Calculated properties

non-crystalline SiO2 bearing 4.1 fluorine atoms per nm², etch step (*O)3SiF + CF2(g) → (*O)2SiF-CF2-*O (CF2 inserting into the Si-O back bond), pre-reaction Si–F 1.56 Å, Si–O 1.61/1.62/1.64 Å at the reacting Si, 1.62 Å bond cleaved, 1.45 nm² in-plane cell by transition-state theory on rev-vdW-DF2//r²SCAN+rVV10 (remark: r2SCAN+rVV10 missed its lab check on barriers; one patch of a glass that a learned potential made; one site of one small amorphous model; the surface is metastable, as it has a lower form) → common logarithm of the rate in s⁻¹ per empty site for crossing the barrier from the gas at 1 Torr and 25 °C -5.0, common logarithm of the rate in s⁻¹ per empty site for crossing the barrier from the gas at 1 Torr and 250 °C -2.5, common logarithm of the rate in s⁻¹ per empty site for crossing the barrier from the gas at 1 Torr and 600 °C -1.0, log₁₀[k(25 °C)/s⁻¹] for reaction from the adsorbed complex 1.5, log₁₀[k(250 °C)/s⁻¹] for reaction from the adsorbed complex 5.5, log₁₀[k(600 °C)/s⁻¹] for reaction from the adsorbed complex 7.7